Calculated properties

a-Ga-Zn-O (cation ratio Ga:Zn = 2:1), Ga atom (with a share of the trapped electrons; neighbours O at 1.87, 1.90 and 1.93 Å; nearest metal Ga at 2.46 Å; 3.48 Å from the defect) at an O vacancy holding one H (charge -1; as H on metal; the missing O was bonded to 2 Ga and 1 Zn; nearest metals Ga at 1.6 Å, Zn at 1.8 Å, Ga at 3.1 Å, Zn at 3.4 Å and Ga at 3.5 Å) by r2SCAN (remark: a learned potential made the glass; metals trap two of the electrons) => change in atomic-sphere s occupancy Δns (same atom, with the defect minus without) 0.13
amorphous oxide with a metal composition of In:Ga:Zn = 5:1:3, In atom (with a share of the trapped electrons; neighbours O at 2.08, 2.12, 2.17 and 2.59 Å; nearest metal In at 3.03 Å; 1.7 Å from the defect) at an O vacancy (charge 0; the missing O was bonded to 2 In, 1 Ga and 1 Zn; nearest metals In at 1.7 Å, In at 1.9 Å, Zn at 2.6 Å, Ga at 3.2 Å and Ga at 3.3 Å) by r2SCAN (remark: a learned potential made the glass) => change in atomic-sphere s occupancy Δns (same atom, with the defect minus without) 0.09
a-In-Ga-O (cation ratio In:Ga = 1:2), In atom (with a share of the trapped electrons; neighbours O at 2.19, 2.19, 2.27, 2.36 and 2.40 Å; nearest metal Ga at 2.74 Å; 2.23 Å from the defect) at an O vacancy holding one H (charge -1; as H on metal; the missing O was bonded to 1 In and 2 Ga; nearest metals Ga at 1.7 Å, Ga at 1.9 Å, In at 2.2 Å, In at 3.2 Å and Ga at 3.5 Å) by r2SCAN (remark: a learned potential made the glass; the structure isn't a minimum in HSE06; metals trap two of the electrons, and in HSE06 such forms are almost never as stable as charge +1) => change in atomic-sphere s occupancy Δns (same atom, with the defect minus without) 0.08
amorphous In-Zn oxide (In:Zn = 1:1), In atom (with a share of the trapped electrons; neighbours O at 2.08, 2.18 and 2.22 Å; nearest metal Zn at 2.97 Å; 5.04 Å from the defect) at an O vacancy holding one H (charge -1; as H on metal; the missing O was bonded to 1 In and 2 Zn; nearest metals Zn at 1.7 Å, Zn at 1.9 Å, In at 2.1 Å, Zn at 3.3 Å and Zn at 3.5 Å) by r2SCAN (remark: a learned potential made the glass; it may ionize in a larger cell; metals trap two of the electrons, and in HSE06 such forms are almost never as stable as charge +1) => change in atomic-sphere s occupancy Δns (same atom, with the defect minus without) 0.19
amorphous phase of InGaZnO₄ (270 K/ps quench), In atom (with a share of the trapped electrons; neighbours O at 2.08, 2.10 and 2.23 Å; nearest metal Zn at 2.66 Å; 1.57 Å from the defect) at an O vacancy with one H 3.5 Å away (charge -1; as H on metal; the missing O was bonded to 1 In and 3 Zn; the metals nearest to the vacant site are In at 1.6 Å, In at 1.8 Å, Zn at 2.0 Å, Zn at 3.6 Å and In at 3.9 Å) by r2SCAN (remark: a learned potential made the glass; metals trap two of the electrons, and in HSE06 such forms are almost never as stable as charge +1; includes a lasting rearrangement of the glass) => change in atomic-sphere s occupancy Δns (same atom, with the defect minus without) 0.17
amorphous Ga-Zn oxide (Ga:Zn = 1:5), Zn atom (with a share of the trapped electrons; neighbours O at 1.99, 2.15 and 2.15 Å; nearest metal Zn at 2.42 Å; 1.63 Å from the defect) at an O vacancy (charge 0; the missing O was bonded to 1 Ga and 2 Zn; nearest metals Zn at 1.6 Å, Zn at 1.6 Å, Ga at 2.4 Å, Zn at 2.7 Å and Zn at 2.8 Å) by r2SCAN (remark: a learned potential made the glass) => change in atomic-sphere s occupancy Δns (same atom, with the defect minus without) 0.10
amorphous In-Ga-Zn oxide (In:Ga:Zn = 5:1:6), Ga atom (with a share of the trapped electrons; neighbours O at 1.88, 1.91, 2.04 and 2.12 Å; nearest metal In at 2.75 Å; 2.75 Å from the defect) at interstitial H (charge -1; as a hydroxyl; nearest metals Zn at 2.4 Å, Zn at 2.4 Å, Zn at 2.4 Å, Ga at 2.6 Å and In at 2.7 Å) by r2SCAN (remark: a learned potential made the glass; it may ionize in a larger cell; metals trap two of the electrons, and in HSE06 such forms are almost never as stable as charge +1; includes a lasting rearrangement of the glass) => change in atomic-sphere s occupancy Δns (same atom, with the defect minus without) 0.09
amorphous In-Ga-Zn oxide (In:Ga:Zn = 1:2:1), In atom (with a share of the trapped electrons; neighbours O at 2.17, 2.26, 2.27 and 2.43 Å; nearest metal Zn at 2.80 Å; 1.64 Å from the defect) at an O vacancy (charge 0; the missing O was bonded to 1 In and 2 Zn; nearest metals Zn at 1.6 Å, In at 1.6 Å, Zn at 1.9 Å, Ga at 3.4 Å and Ga at 3.6 Å) by r2SCAN (remark: a learned potential made the glass) => change in atomic-sphere s occupancy Δns (same atom, with the defect minus without) 0.15
a-In-Ga-O (cation ratio In:Ga = 2:1), In atom (with a share of the trapped electrons; neighbours O at 2.10, 2.18 and 2.40 Å; H at 2.11 Å; nearest metal In at 2.82 Å; 1.4 Å from the defect) at an O vacancy with one H 2.6 Å away (charge -1; as H on metal; the missing O was bonded to 2 In and 1 Ga; the metals nearest to the vacant site are In at 1.4 Å, In at 1.9 Å, Ga at 2.2 Å, In at 3.4 Å and In at 3.4 Å) by r2SCAN (remark: a learned potential made the glass; metals trap two of the electrons, and in HSE06 such forms are almost never as stable as charge +1) => change in atomic-sphere s occupancy Δns (same atom, with the defect minus without) 0.18